r2SCAN+D3(BJ) predicts that GaAl4N2As3 (I-4m2) has an E_form of -0.56 eV/atom.
SOGGA gives Sc4AgMg2In (R-3m) a volume per atom of 21.2 A^3/atom.